Calculated properties

Within r²SCAN, VCo5Ga4 (P4/mmm) (remark: metallic, and in good metals electrons carry most of the heat) is found to have a B/G of 2.09, a longitudinal wave velocity of 5.87 km s⁻¹, a transverse wave speed cT of 3.17 km s⁻¹, a mean acoustic wave velocity of 3.54 km s⁻¹, a characteristic Debye temperature Θ of 463 K and a theoretical minimum κL of 1.3 W/mK.
monoclinic Y2IrSn2 (#12) was studied in r²SCAN (remark: metallic, and in good metals electrons carry most of the heat), where its B/G equals 2.02, its longitudinal wave velocity equals 4.24 km s⁻¹, its transverse wave speed cT equals 2.31 km s⁻¹, its mean acoustic wave velocity equals 2.58 km s⁻¹, its characteristic Debye temperature Θ equals 266 K and its theoretical minimum κL equals 0.59 W/mK.
orthorhombic Sc2PtSe (#63) was studied in r²SCAN (remark: metallic, and in good metals electrons carry most of the heat), where its B/G equals 2.50, its longitudinal wave velocity equals 4.49 km s⁻¹, its transverse wave speed cT equals 2.30 km s⁻¹, its mean acoustic wave velocity equals 2.57 km s⁻¹, its characteristic Debye temperature Θ equals 283 K and its theoretical minimum κL equals 0.69 W/mK.
Within r²SCAN, monoclinic MgAg4 (#12) (remark: metallic, and in good metals electrons carry most of the heat) is found to have a B/G of 3.18, a longitudinal wave velocity of 3.82 km s⁻¹, a transverse wave speed cT of 1.80 km s⁻¹, a mean acoustic wave velocity of 2.03 km s⁻¹, a characteristic Debye temperature Θ of 232 K and a theoretical minimum κL of 0.61 W/mK.
Within r²SCAN, trigonal CaZrTeO6 (#163) is found to have a B/G of 2.02, a longitudinal wave velocity of 5.99 km s⁻¹, a transverse wave speed cT of 3.27 km s⁻¹, a mean acoustic wave velocity of 3.65 km s⁻¹, a characteristic Debye temperature Θ of 455 K and a theoretical minimum κL of 1.2 W/mK.
Within r²SCAN, hexagonal Mg6CuIn2 (#189) (remark: metallic, and in good metals electrons carry most of the heat) is found to have a B/G of 2.01, a longitudinal wave velocity of 4.60 km s⁻¹, a transverse wave speed cT of 2.51 km s⁻¹, a mean acoustic wave velocity of 2.80 km s⁻¹, a characteristic Debye temperature Θ of 303 K and a theoretical minimum κL of 0.70 W/mK.
monoclinic Sc2CuSi2 (#12) was studied in r²SCAN (remark: metallic, and in good metals electrons carry most of the heat), where its B/G equals 1.53, its longitudinal wave velocity equals 7.13 km s⁻¹, its transverse wave speed cT equals 4.22 km s⁻¹, its mean acoustic wave velocity equals 4.67 km s⁻¹, its characteristic Debye temperature Θ equals 546 K and its theoretical minimum κL equals 1.3 W/mK.
tetragonal V2Co9Al (#123) was studied in r²SCAN (remark: metallic, and in good metals electrons carry most of the heat), where its B/G equals 2.42, its longitudinal wave velocity equals 6.08 km s⁻¹, its transverse wave speed cT equals 3.14 km s⁻¹, its mean acoustic wave velocity equals 3.51 km s⁻¹, its characteristic Debye temperature Θ equals 470 K and its theoretical minimum κL equals 1.4 W/mK.
tetragonal Ca2Pd4Sn3As (#115) was studied in r²SCAN (remark: metallic, and in good metals electrons carry most of the heat), where its B/G equals 8.72, its longitudinal wave velocity equals 3.73 km s⁻¹, its transverse wave speed cT equals 1.18 km s⁻¹, its mean acoustic wave velocity equals 1.34 km s⁻¹, its characteristic Debye temperature Θ equals 143 K and its theoretical minimum κL equals 0.43 W/mK.
Within r²SCAN, monoclinic TaNiRu (#8) (remark: metallic, and in good metals electrons carry most of the heat) is found to have a B/G of 3.15, a longitudinal wave velocity of 5.20 km s⁻¹, a transverse wave speed cT of 2.46 km s⁻¹, a mean acoustic wave velocity of 2.77 km s⁻¹, a characteristic Debye temperature Θ of 342 K and a theoretical minimum κL of 0.97 W/mK.
Within r²SCAN, monoclinic Mg4Co2In5 (#10) (remark: metallic, and in good metals electrons carry most of the heat) is found to have a B/G of 2.32, a longitudinal wave velocity of 3.85 km s⁻¹, a transverse wave speed cT of 2.01 km s⁻¹, a mean acoustic wave velocity of 2.25 km s⁻¹, a characteristic Debye temperature Θ of 246 K and a theoretical minimum κL of 0.59 W/mK.
Eu(SO4)(OH) (P21/c) was studied in r²SCAN, where its B/G equals 2.41, its longitudinal wave velocity equals 5.03 km s⁻¹, its transverse wave speed cT equals 2.60 km s⁻¹, its mean acoustic wave velocity equals 2.91 km s⁻¹, its characteristic Debye temperature Θ equals 387 K and its theoretical minimum κL equals 1.1 W/mK.
Within r²SCAN, orthorhombic Pd5Pt (#65) (remark: metallic, and in good metals electrons carry most of the heat) is found to have a B/G of 3.35, a longitudinal wave velocity of 4.52 km s⁻¹, a transverse wave speed cT of 2.09 km s⁻¹, a mean acoustic wave velocity of 2.35 km s⁻¹, a characteristic Debye temperature Θ of 284 K and a theoretical minimum κL of 0.79 W/mK.
Within r²SCAN, rhombohedral Sc4Ir2Ag (#166) (remark: metallic, and in good metals electrons carry most of the heat) is found to have a B/G of 2.92, a longitudinal wave velocity of 4.60 km s⁻¹, a transverse wave speed cT of 2.23 km s⁻¹, a mean acoustic wave velocity of 2.51 km s⁻¹, a characteristic Debye temperature Θ of 278 K and a theoretical minimum κL of 0.70 W/mK.
monoclinic Sc4Au2In5 (#10) was studied in r²SCAN (remark: metallic, and in good metals electrons carry most of the heat), where its B/G equals 1.89, its longitudinal wave velocity equals 4.09 km s⁻¹, its transverse wave speed cT equals 2.28 km s⁻¹, its mean acoustic wave velocity equals 2.54 km s⁻¹, its characteristic Debye temperature Θ equals 270 K and its theoretical minimum κL equals 0.61 W/mK.
orthorhombic GdNiC2 (#38) was studied in r²SCAN (remark: metallic, and in good metals electrons carry most of the heat), where its B/G equals 1.61, its longitudinal wave velocity equals 6.07 km s⁻¹, its transverse wave speed cT equals 3.54 km s⁻¹, its mean acoustic wave velocity equals 3.92 km s⁻¹, its characteristic Debye temperature Θ equals 504 K and its theoretical minimum κL equals 1.4 W/mK.